First-principles data

r2SCAN+rVV10 run on C18H20Ag2N8 (space group P-1) finished: energy above hull (E_hull) = 216 meV atom⁻¹, E_coh = 4.79 eV atom⁻¹, ρ_calc = 2.01 g cm⁻³
r2SCAN run on strontium magnesium gold germanide SrMg2Au2Ge2 (space group #166) finished: product of resistivity and electron mean free path along the least favourable axis = 33.6 ×10⁻¹⁶ Ω m²
r2SCAN run on Ti2PdPt (space group P4/mmm) finished: electronic density of states at the Fermi level N(E_F) = 0.70 per eV per atom
r2SCAN run on MgAg2Sb (space group P4/mmm) finished: perceptual lightness L* = 82, CIE a* = -1, colour coordinate b* = -4, C* = 4
r2SCAN run on Ba-Ag-In compound BaAg2In9 (space group #191) finished: optical absorption per unit volume of a small spherical particle in water between 400 and 700 nm = 9.8 μm²/μm³, optical absorption per unit volume of a small spherical particle in water between 700 and 1350 nm = 2.0 μm²/μm³
r2SCAN run on Ir-Zn-Ga compound Ir2Zn5Ga (space group #71) finished: d_NN(Ir–Ga) = 2.49 Å, d_NN(Ir–Zn) = 2.51 Å
r2SCAN+rVV10 run on BaAg2GeSe4 (space group #23) finished: Ag 4d orbital occupancy per atom = 9.8, band center ε_4d − E_VBM of occupied Ag states = -4.44 eV, Ba 5p orbital occupancy per atom = 6.0, band center ε_5p − E_VBM of occupied Ba states = -13.79 eV, Ge 4s orbital occupancy per atom = 1.3, band center ε_4s − E_VBM of occupied Ge states = -10.79 eV
r2SCAN run on Sc-Mn-Rh compound ScMn3Rh4 (space group #229) finished: perceptual lightness L* = 76, CIE a* = 6, colour coordinate b* = 5, C* = 8
r2SCAN run on Sr7Mn4O12 (space group P21/c) finished: Néel temperature T_N = 280 K, mean-field ordering temperature = 767 K, Θ_CW = -760 K, magnon energy bandwidth = 98 meV, fastest spin-wave speed = 29 km s⁻¹, lowest spin-wave speed c_min = 9.0 km s⁻¹
r2SCAN run on Ba-Pt-Zn-Ga compound Ba2Pt4Zn3Ga (space group #115) finished: Ba 5p orbital occupancy per atom = 6.0, band center ε_5p − E_F of occupied Ba states = -13.32 eV, Pt 5d orbital occupancy per atom = 9.3, band center ε_5d − E_F of occupied Pt states = -3.11 eV, Zn 3d orbital occupancy per atom = 10, band center ε_3d − E_F of occupied Zn states = -7.29 eV
r2SCAN run on scandium cobalt silicide ScCoSi3 (space group #65) finished: optical absorption per unit volume of a small spherical particle in water between 400 and 700 nm = 11 μm²/μm³, optical absorption per unit volume of a small spherical particle in water between 700 and 1350 nm = 7.4 μm²/μm³
r2SCAN run on strontium platinum indium arsenide Sr2Pt4InAs3 (space group #115) finished: perceptual lightness L* = 75, CIE a* = -2, colour coordinate b* = 13, C* = 13
r2SCAN+rVV10 run on barium bismuth tin telluride Ba2BiSnTe5 (space group #36) finished: ω_p = 1.68 eV, √⟨v_F²⟩ = 4.42 ×10⁵ m/s, product of resistivity and mean free path = 81.4 ×10⁻¹⁶ Ω m², lowest plasma frequency ω_p = 0.39 eV, ω_p,max = 2.49 eV, figure of merit ρλ along the optimal transport axis = 38.9 ×10⁻¹⁶ Ω m²
r2SCAN run on CsNbMoO6 (space group P3) finished: Nb quadrupolar coupling constant C_Q (absolute value) = 35.1 MHz, frequency of the uppermost Nb NQR line = 5.85 MHz, V_zz(Mo) = 0.52 ×10²¹ V/m², Mo quadrupolar asymmetry parameter η_Q = 0.00, Mo quadrupolar coupling constant C_Q (absolute value) = 0.277 MHz, frequency of the uppermost Mo NQR line = 0.083 MHz
r2SCAN+rVV10 run on Cs3NdPm2Te6 (space group C2/m) finished: b-axis electron effective mass = 0.41 m_e, electron effective mass along the a axis = 0.41 m_e, conduction-band effective mass normal to the (001) plane = 0.64 m_e
r2SCAN run on yttrium zinc nitride Y3ZnN (space group #62) finished: imaginary part of the dielectric constant due to interband transitions at 3 eV = 12, imaginary part of the dielectric constant due to interband transitions at 5 eV = 5.5